| compound | space group | system | theory | computed direct band gap [eV] |
|---|---|---|---|---|
| HgPSeS2 | - | isolated sheet | LAK | 2.306 |
| Al5InSb6 | P31m | - | HSE06@PBE | 1.432 |
| ordered CsPbCl1.5I0.5Br | #25 | (001) plane strained biaxially by +2% | PBEsol0 | 2.948 |
| Al3PAsSb | #156 | - | HSE06@PBE | 1.347 |